Calculated properties

Crystal; Functional; n-type doping limit (E_CBM − E_F) [eV]; E_pin(p-type) − E_VBM [eV]
kesterite-type Ag₂ZnGeS₄; the study of doping limits (r²SCAN, against HSE06's band edges); 0.556; 0.22